Relaxed structures from a DFT study of interstitial N at the Si core of the 90° Shockley partial in SiC (F-43m)

They can include metastable forms and reference structures, such as a clean host or a free molecule. Learned potentials proposed many of the starting structures, and made any amorphous part.

The defect in the dipole's cell (C288NSi288, charge +3), relaxed in r2SCAN:
577
Lattice="15.0888 -15.1411 0.0158 16.9147 15.1411 -0.0209 0 0 12.3218" pbc="T T T"
C 12.054 -10.422 0.016
C 17.391 -10.385 0.011
Si 13.831 -9.78 0.012
Si 19.135 -9.717 0.012
C 8.446 -7.891 0.025
C 13.824 -7.887 0.012
C 19.135 -7.855 0.013
Si 10.246 -7.263 0.021
Si 15.605 -7.251 0.009
Si 20.904 -7.237 0.016
C 15.646 -5.363 0.005
C 20.929 -5.372 0.013
C 10.281 -5.348 0.026
Si 22.703 -4.777 0.024
Si 6.654 -4.675 0.022
Si 12.098 -4.735 0.013
Si 17.433 -4.727 0.003
C 22.756 -2.896 0.023
C 27.854 -2.919 0.006
C 12.195 -2.835 0.011
C 6.661 -2.723 0.022
Si 2.905 -2.198 0.002
Si 14.034 -2.21 0.001
C 16.254 2.209 -0.006
C 27.268 2.153 0.006
Si 29.04 2.825 -0.006
C 12.828 4.727 0.003
C 18.146 4.737 -0.001
C 23.546 4.679 0.03
C 7.572 4.789 -0.005
Si 25.35 5.319 0.008
Si 9.339 5.393 -0.007
Si 14.61 5.362 0
Si 19.949 5.358 0.005
C 9.338 7.24 0.003
C 14.628 7.242 0.005
C 19.976 7.265 0.003
Si 11.105 7.854 0.02
Si 16.4 7.883 -0.001
Si 21.771 7.895 0.01
C 11.086 9.713 0.048
C 16.373 9.774 -0.005
C 21.77 9.82 0.001
Si 12.833 10.354 0.005
Si 18.14 10.409 -0.008
C 18.057 12.306 -0.018
Si 8.577 -2.223 0.085
Si 23.54 2.752 0.065
Si 24.527 -2.322 0.17
C 8.825 -0.355 0.25
C 25.06 -0.5 0.606
C 26.594 -0.496 1.315
C 13.055 -12.939 1.546
Si 14.807 -12.291 1.547
C 16.49 -7.879 1.55
C 18.292 -5.36 1.546
Si 14.778 -4.736 1.547
Si 20.067 -4.742 1.549
C 20.149 -2.862 1.538
C 3.874 -2.795 1.549
C 14.885 -2.845 1.54
Si 16.702 -2.204 1.532
C 22.168 -0.379 1.485
C 5.439 -0.264 1.509
C 11.561 -0.31 1.521
C 16.934 -0.319 1.508
Si 13.429 0.327 1.524
Si 18.759 0.314 1.488
Si 30.177 0.311 1.505
Si 3.429 0.385 1.519
C 13.595 2.208 1.532
C 18.95 2.202 1.522
C 3.259 2.25 1.531
Si 15.402 2.846 1.531
Si 20.789 2.805 1.53
Si 4.967 2.946 1.509
Si 10.182 2.918 1.54
C 15.478 4.731 1.538
C 20.841 4.711 1.542
C 26.242 4.659 1.543
C 10.196 4.764 1.542
Si 6.695 5.411 1.537
Si 11.977 5.37 1.545
Si 17.268 5.368 1.538
C 17.292 7.261 1.54
Si 13.747 7.868 1.546
Si 19.077 7.892 1.54
C 13.719 9.745 1.547
C 19.06 9.796 1.535
Si 15.47 10.393 1.535
Si 20.843 10.431 1.537
C 15.386 12.281 1.521
Si 17.125 12.929 1.518
C 16.911 14.823 1.506
C 14.737 -10.406 1.551
C 20.027 -10.35 1.551
Si 11.129 -9.817 1.559
Si 16.496 -9.76 1.55
C 11.134 -7.901 1.563
C 21.777 -7.881 1.553
Si 7.549 -7.252 1.567
Si 12.931 -7.267 1.555
Si 23.547 -7.284 1.554
Si 18.256 -7.236 1.551
C 12.973 -5.366 1.555
C 23.544 -5.442 1.56
C 7.569 -5.314 1.565
Si 25.296 -4.835 1.625
Si 9.397 -4.732 1.584
C 9.473 -2.834 1.614
Si 21.926 -2.267 1.552
Si 26.97 -2.331 1.553
Si 5.678 -2.172 1.552
Si 11.332 -2.213 1.557
C 8.385 2.315 1.556
Si 26.265 2.72 1.552
Si 22.651 5.322 1.569
C 11.982 7.231 1.556
C 22.67 7.25 1.553
C 25.268 -2.995 1.715
C 24.38 2.105 1.656
Si 8.494 0.537 1.784
Si 23.918 0.232 1.866
C 14.283 -0.317 3.049
C 29.287 -0.34 3.004
Si 21.337 0.271 3.015
Si 27.402 0.261 2.959
C 15.718 -12.923 3.085
Si 17.449 -12.264 3.092
C 12.05 -10.43 3.094
C 17.391 -10.392 3.09
Si 13.828 -9.785 3.091
Si 19.137 -9.737 3.092
C 8.446 -7.897 3.107
C 13.824 -7.892 3.093
C 19.129 -7.876 3.09
Si 10.246 -7.265 3.113
Si 15.605 -7.253 3.089
Si 20.892 -7.26 3.09
C 15.647 -5.365 3.087
C 20.904 -5.409 3.088
C 10.279 -5.347 3.127
Si 22.672 -4.839 3.093
Si 6.663 -4.678 3.105
Si 12.098 -4.735 3.1
Si 17.432 -4.727 3.084
C 22.678 -3.016 3.088
C 27.857 -2.905 3.1
C 12.192 -2.833 3.098
C 17.535 -2.842 3.076
C 6.665 -2.704 3.106
Si 2.897 -2.204 3.079
Si 8.577 -2.171 3.147
Si 14.041 -2.206 3.081
Si 19.327 -2.216 3.075
C 2.669 -0.301 3.061
C 19.539 -0.33 3.05
Si 0.824 0.332 3.059
Si 16.1 0.324 3.051
Si 10.89 0.373 3.093
Si 5.827 0.528 3.082
C 10.987 2.245 3.088
C 16.265 2.211 3.064
C 21.651 2.158 3.093
C 27.243 2.158 3.064
C 5.834 2.327 3.084
Si 18.077 2.842 3.065
Si 29.028 2.813 3.06
Si 12.786 2.863 3.081
Si 7.581 2.955 3.128
C 12.835 4.735 3.085
C 18.15 4.736 3.075
C 23.542 4.677 3.13
C 7.57 4.793 3.09
Si 25.35 5.314 3.092
Si 9.337 5.409 3.083
Si 14.616 5.366 3.081
Si 19.952 5.355 3.081
C 14.629 7.245 3.084
C 9.335 7.252 3.084
C 19.977 7.264 3.081
Si 11.109 7.85 3.102
Si 16.4 7.884 3.08
Si 21.773 7.893 3.089
C 11.095 9.698 3.128
C 16.372 9.774 3.075
C 21.772 9.823 3.081
Si 12.833 10.358 3.093
Si 18.137 10.407 3.072
C 18.053 12.303 3.059
Si 14.473 12.914 3.052
Si 23.528 2.752 3.185
Si 24.36 -2.345 3.266
C 8.925 -0.271 3.311
C 23.843 -0.513 3.73
C 22.302 -0.498 4.401
C 26.737 -0.383 4.544
C 13.038 -12.943 4.62
Si 14.798 -12.297 4.624
C 14.732 -10.41 4.63
C 20.027 -10.355 4.635
Si 11.149 -9.798 4.639
Si 16.492 -9.763 4.629
C 11.147 -7.894 4.645
C 16.487 -7.882 4.629
C 21.775 -7.867 4.633
Si 7.548 -7.253 4.648
Si 12.938 -7.262 4.636
Si 23.547 -7.272 4.643
Si 18.252 -7.239 4.626
C 12.981 -5.364 4.635
C 18.287 -5.366 4.624
C 23.547 -5.424 4.646
Si 20.061 -4.754 4.624
Si 14.781 -4.733 4.627
C 20.136 -2.884 4.618
C 3.836 -2.822 4.624
C 14.888 -2.841 4.621
Si 21.909 -2.323 4.609
Si 26.966 -2.273 4.63
Si 5.615 -2.191 4.622
Si 11.342 -2.183 4.647
Si 16.701 -2.201 4.616
C 5.314 -0.285 4.598
C 11.711 -0.309 4.587
C 16.916 -0.314 4.604
Si 13.496 0.33 4.598
Si 18.732 0.319 4.594
Si 30.152 0.307 4.561
Si 3.434 0.363 4.615
C 3.257 2.24 4.615
C 13.631 2.217 4.613
C 18.935 2.207 4.611
Si 20.768 2.819 4.618
Si 26.336 2.799 4.638
Si 4.965 2.932 4.646
Si 15.422 2.852 4.61
Si 10.2 2.97 4.632
C 15.488 4.736 4.618
C 20.833 4.719 4.626
C 26.278 4.702 4.627
C 10.214 4.804 4.617
Si 6.689 5.427 4.624
Si 11.991 5.391 4.629
Si 17.273 5.367 4.617
C 11.99 7.245 4.639
C 17.291 7.258 4.619
C 22.665 7.254 4.635
Si 13.754 7.874 4.627
Si 19.073 7.884 4.621
C 13.725 9.745 4.626
C 19.048 9.785 4.614
Si 15.471 10.397 4.614
Si 20.826 10.413 4.618
C 15.384 12.287 4.598
Si 17.122 12.93 4.595
C 16.902 14.823 4.566
C 7.56 -5.314 4.65
Si 25.306 -4.822 4.684
Si 9.379 -4.698 4.672
C 25.283 -2.973 4.739
C 9.416 -2.745 4.712
C 24.554 2.138 4.741
C 8.444 2.336 4.669
Si 22.644 5.332 4.651
Si 24.988 0.257 4.952
Si 8.792 0.54 5.005
Si 21.508 0.263 6.045
C 2.642 -0.308 6.144
C 14.281 -0.317 6.149
C 19.623 -0.333 6.097
C 29.369 -0.342 6.119
Si 0.809 0.328 6.138
Si 16.088 0.326 6.146
Si 27.569 0.26 6.078
Si 10.916 0.507 6.051
C 21.682 2.159 6.136
C 18.046 12.301 6.142
Si 14.48 12.906 6.14
C 15.705 -12.925 6.161
Si 17.438 -12.268 6.168
C 12.055 -10.426 6.178
C 17.388 -10.388 6.166
Si 13.832 -9.783 6.174
Si 19.131 -9.717 6.164
C 8.446 -7.892 6.188
C 13.827 -7.89 6.175
C 19.133 -7.854 6.164
Si 10.246 -7.264 6.184
Si 15.607 -7.251 6.17
Si 20.9 -7.228 6.168
C 15.649 -5.362 6.168
C 20.927 -5.365 6.168
C 10.282 -5.347 6.188
Si 22.703 -4.775 6.184
Si 6.606 -4.718 6.184
Si 12.1 -4.733 6.174
Si 17.435 -4.725 6.164
C 22.756 -2.894 6.183
C 27.855 -2.916 6.166
C 6.534 -2.812 6.181
C 12.2 -2.834 6.168
C 17.54 -2.838 6.157
Si 2.886 -2.205 6.166
Si 8.331 -2.182 6.216
Si 14.042 -2.205 6.161
Si 19.338 -2.214 6.15
Si 6.024 0.393 6.164
C 16.266 2.212 6.153
C 27.267 2.152 6.166
C 5.859 2.276 6.16
C 11.065 2.35 6.155
Si 18.074 2.845 6.152
Si 23.539 2.752 6.226
Si 29.04 2.822 6.155
Si 12.827 2.906 6.158
Si 7.563 2.981 6.164
C 18.147 4.735 6.16
C 23.545 4.678 6.192
C 7.567 4.817 6.164
C 12.862 4.766 6.163
Si 25.35 5.318 6.171
Si 9.34 5.41 6.163
Si 14.63 5.382 6.161
Si 19.947 5.352 6.165
C 9.339 7.253 6.166
C 14.637 7.257 6.166
C 19.967 7.253 6.164
Si 11.108 7.862 6.183
Si 16.404 7.889 6.16
Si 21.757 7.877 6.172
C 11.087 9.719 6.209
C 16.372 9.776 6.156
C 21.737 9.786 6.163
Si 12.835 10.358 6.166
Si 18.135 10.406 6.154
Si 24.528 -2.321 6.331
C 7.771 -0.302 6.281
C 25.061 -0.499 6.767
C 26.596 -0.495 7.475
C 22.168 -0.378 7.647
C 11.597 -0.277 7.632
C 13.052 -12.94 7.705
Si 14.804 -12.293 7.707
C 14.736 -10.407 7.711
C 20.014 -10.333 7.692
Si 11.13 -9.818 7.719
Si 16.495 -9.76 7.709
C 11.136 -7.902 7.722
C 16.491 -7.878 7.709
C 21.769 -7.85 7.707
Si 12.933 -7.266 7.715
Si 23.546 -7.273 7.716
Si 7.546 -7.249 7.73
Si 18.257 -7.234 7.707
C 12.976 -5.364 7.713
C 18.293 -5.359 7.705
C 23.545 -5.434 7.722
C 7.556 -5.308 7.722
Si 9.375 -4.696 7.708
Si 14.779 -4.734 7.708
Si 20.068 -4.74 7.709
C 20.15 -2.86 7.7
C 3.83 -2.815 7.719
C 9.413 -2.76 7.688
C 14.885 -2.841 7.702
Si 21.927 -2.266 7.713
Si 26.972 -2.329 7.715
Si 5.6 -2.15 7.727
Si 11.311 -2.17 7.675
Si 16.701 -2.203 7.696
C 5.239 -0.252 7.698
C 16.925 -0.317 7.679
Si 13.439 0.339 7.668
Si 18.755 0.315 7.655
Si 30.176 0.31 7.663
Si 3.427 0.358 7.696
C 3.239 2.244 7.685
C 13.627 2.22 7.694
C 18.948 2.201 7.687
C 8.413 2.343 7.702
Si 26.266 2.72 7.714
Si 20.788 2.804 7.693
Si 10.203 2.931 7.7
Si 15.417 2.851 7.695
Si 4.94 2.954 7.671
C 15.487 4.736 7.7
C 20.841 4.709 7.704
C 26.243 4.658 7.705
C 10.206 4.78 7.704
Si 22.651 5.321 7.731
Si 11.986 5.381 7.705
Si 17.272 5.368 7.7
Si 6.674 5.453 7.684
C 11.987 7.241 7.718
C 22.668 7.248 7.715
C 17.291 7.259 7.702
Si 13.751 7.874 7.708
Si 19.072 7.888 7.702
C 13.72 9.749 7.709
C 19.048 9.787 7.698
Si 15.47 10.394 7.697
Si 20.825 10.421 7.701
C 15.384 12.281 7.683
Si 17.121 12.928 7.681
C 16.904 14.822 7.66
Si 25.298 -4.831 7.787
Si 8.295 0.529 7.807
C 24.38 2.105 7.818
C 25.269 -2.991 7.876
Si 23.919 0.232 8.028
Si 27.404 0.262 9.121
C 15.706 -12.923 9.245
Si 17.439 -12.265 9.244
C 17.387 -10.389 9.248
Si 19.131 -9.726 9.245
C 19.127 -7.867 9.248
Si 15.607 -7.253 9.25
C 15.648 -5.365 9.248
Si 12.091 -4.721 9.246
Si 17.433 -4.728 9.246
C 22.679 -3.013 9.25
C 12.172 -2.814 9.232
C 17.534 -2.843 9.239
Si 14.024 -2.201 9.234
Si 19.326 -2.217 9.238
C 2.611 -0.299 9.226
C 9.138 -0.303 9.189
C 14.238 -0.312 9.226
C 19.536 -0.331 9.214
C 29.29 -0.339 9.167
Si 0.81 0.328 9.221
Si 16.077 0.326 9.223
Si 21.336 0.271 9.178
Si 10.876 0.355 9.217
Si 5.933 0.577 9.215
C 11.003 2.233 9.229
C 16.262 2.211 9.235
C 27.244 2.159 9.225
C 5.786 2.417 9.218
Si 18.075 2.842 9.231
Si 29.029 2.813 9.221
Si 12.784 2.858 9.234
Si 7.527 3.062 9.205
C 12.838 4.733 9.243
C 18.15 4.736 9.239
C 7.559 4.871 9.222
Si 9.34 5.422 9.239
Si 14.616 5.365 9.24
Si 19.952 5.357 9.244
C 14.629 7.244 9.245
C 9.34 7.264 9.246
C 19.978 7.266 9.242
Si 16.399 7.883 9.241
C 16.37 9.771 9.238
C 21.774 9.833 9.241
Si 18.134 10.406 9.236
C 18.043 12.298 9.227
Si 14.474 12.915 9.215
C 12.051 -10.43 9.255
Si 13.83 -9.785 9.252
C 8.445 -7.892 9.266
C 13.826 -7.891 9.254
Si 10.243 -7.255 9.259
Si 20.89 -7.25 9.253
C 20.904 -5.402 9.251
C 10.271 -5.329 9.255
Si 22.673 -4.835 9.256
Si 6.661 -4.652 9.263
C 27.857 -2.903 9.262
C 6.666 -2.654 9.256
Si 2.881 -2.195 9.251
Si 8.606 -2.151 9.271
C 21.65 2.158 9.256
Si 23.529 2.753 9.347
C 23.543 4.679 9.292
Si 25.35 5.317 9.252
Si 11.112 7.855 9.264
Si 21.774 7.899 9.25
C 11.097 9.703 9.291
Si 12.834 10.36 9.255
Si 24.361 -2.344 9.428
C 23.844 -0.512 9.891
Si 8.076 0.651 10.289
C 22.303 -0.498 10.563
C 26.739 -0.383 10.706
C 5.205 -0.229 10.741
Si 30.151 0.308 10.728
C 8.399 2.396 10.7
Si 10.171 2.921 10.747
C 16.896 14.824 10.737
C 13.038 -12.942 10.784
Si 14.798 -12.296 10.785
C 14.733 -10.409 10.793
C 20.016 -10.325 10.796
Si 11.149 -9.793 10.797
Si 16.494 -9.762 10.79
C 11.144 -7.885 10.798
C 16.488 -7.882 10.791
C 21.775 -7.859 10.799
Si 12.936 -7.256 10.792
Si 23.549 -7.27 10.805
Si 7.548 -7.245 10.806
Si 18.255 -7.24 10.79
C 12.974 -5.356 10.788
C 18.288 -5.368 10.788
C 23.548 -5.423 10.808
C 7.567 -5.301 10.802
Si 20.062 -4.755 10.789
Si 25.306 -4.822 10.845
Si 9.39 -4.706 10.809
Si 14.777 -4.731 10.785
C 20.137 -2.886 10.781
C 3.862 -2.804 10.79
C 9.459 -2.784 10.827
C 14.877 -2.839 10.777
Si 21.909 -2.323 10.772
Si 26.966 -2.273 10.792
Si 11.334 -2.192 10.794
Si 16.694 -2.203 10.776
Si 5.647 -2.115 10.792
C 11.596 -0.303 10.791
C 16.903 -0.316 10.768
Si 13.427 0.328 10.785
Si 18.726 0.319 10.757
Si 3.417 0.367 10.752
C 13.604 2.208 10.78
C 18.933 2.207 10.775
C 3.238 2.251 10.77
Si 15.404 2.846 10.776
Si 20.767 2.82 10.781
Si 26.337 2.8 10.799
Si 4.935 2.969 10.769
C 15.479 4.731 10.781
C 20.834 4.722 10.788
C 26.279 4.704 10.787
C 10.206 4.772 10.773
Si 22.645 5.336 10.813
Si 6.683 5.438 10.783
Si 11.978 5.373 10.784
Si 17.269 5.366 10.779
C 11.986 7.233 10.8
C 17.292 7.258 10.781
C 22.668 7.26 10.795
Si 13.749 7.867 10.787
Si 19.076 7.89 10.782
C 13.723 9.74 10.789
C 19.058 9.792 10.776
Si 15.47 10.395 10.776
Si 20.84 10.433 10.779
C 15.382 12.285 10.762
Si 17.12 12.93 10.76
C 25.283 -2.973 10.901
C 24.555 2.139 10.902
Si 24.989 0.258 11.114
N 7.623 -0.025 11.768
Si 21.509 0.262 12.204
Si 27.568 0.26 12.241
Si 6.008 0.478 12.223
C 15.709 -12.922 12.328
Si 17.441 -12.261 12.322
C 17.537 -2.841 12.316
Si 19.337 -2.215 12.311
C 2.653 -0.301 12.314
C 14.253 -0.322 12.315
C 19.624 -0.334 12.255
C 29.368 -0.342 12.284
Si 0.808 0.332 12.307
Si 16.073 0.323 12.308
Si 10.749 0.371 12.305
C 10.95 2.241 12.308
C 21.683 2.159 12.296
C 5.827 2.32 12.296
Si 18.069 2.845 12.313
Si 7.558 2.945 12.287
Si 12.76 2.853 12.314
Si 14.478 12.905 12.302
